Ni<sub>2</sub>AuAg<sub>3</sub> [No. 123] by optB88-vdW → E<sub>f</sub> 0.16 eV per atom
AuCdAlS3 [Cm] by DFT-PBEsol → E<sub>f</sub> -0.60 eV per atom
CaZn<sub>2</sub>Al<sub>2</sub> [No. 139] by WC → E<sub>f</sub> -0.30 eV per atom
ordered CSi<sub>1.5</sub>Ge<sub>2.5</sub> [No. 160] by PET-OMAD-S (machine-learned potential) → E<sub>f</sub> 0.42 eV per atom